First-principles data

free-standing (100) slab of polar orthorhombic (Pca21) Hf0.5Zr0.5O2 with 6 cation layers, polar axis c, Hf and Zr in alternate planes, 1×2 cell, bare, doped with 1 Sr for Hf and 1 O vacancy per 51 Å² cell, dopants in the second cation layer at the face with the lower vacuum level before doping | one-shot HSE06 on r2SCAN+rVV10 orbitals and geometries (remark: the same calculation in r2SCAN+rVV10 missed its lab check; includes a lasting rearrangement of the host) | segregation energy from the film's middle (negative if favorable): -0.695 eV per Sr
a free-standing (100) film of 6 cation layers cut from polar orthorhombic (Pca21) ZrO2, polar axis c, 1×2 cell, bare, doped with 1 Sr for Zr and 1 O vacancy per 51 Å² cell, dopants in the outermost cation layer | one-shot HSE06 on r2SCAN+rVV10 orbitals and geometries (remark: the same calculation in r2SCAN+rVV10 missed its lab check; the doped film is only metastable with the dopants in the middle) | segregation energy from the film's middle (negative if favorable): -1.865 eV per Sr